Crystal, System, Theory, Remark, Result
As vacancy with added NH near the interface of Al2O3 on cation-terminated In0.5Ga0.5As(001), "2.0 Å into the In0.5Ga0.5As from interface 1, the upper cation-terminated (001) face of In0.5Ga0.5As against Al2O3", DFT (r2SCAN), one site in one model; includes a wider rearrangement of the stack; not checked against measurements, "energy released on binding a free NH radical (positive if bound), charge +1 throughout 4.91 eV; energy released on binding a free NH radical (positive if bound), charge 0 throughout 4.31 eV; energy released on binding a free NH radical (positive if bound), charge -1 throughout 4.16 eV; binding energy of NH (positive for bound) referenced to the free NH radical, EF at the valence-band maximum of In0.5Ga0.5As 4.91 eV; NH-radical binding energy, positive if bound, Fermi level at the gap center of In0.5Ga0.5As 4.91 eV; Eb (positive = bound) vs. free NH radical, EF = E_CBM of In0.5Ga0.5As 4.91 eV"
O vacancy with added NH near the a-HfO2/a-In2O3 interface, 1.3 Å into the amorphous In2O3 from interface 1, hybrid DFT (HSE06), one site in one model; a nearby site is lower; a lower state of another sort isn't counted; a lower structure may be missing; the passivant doesn't stay bonded at the defect; the defect moves or rebonds away from this site; includes a wider rearrangement of the stack; an unsure charge correction; its depth differs with its charge; not checked against measurements, "binding energy of NH relative to the isolated radical (Fermi energy at the a-In2O3 valence-band maximum, positive if favourable) 9.85 eV; BE vs. free NH radical (mid-gap EF in a-In2O3, positive = bound) 5.78 eV"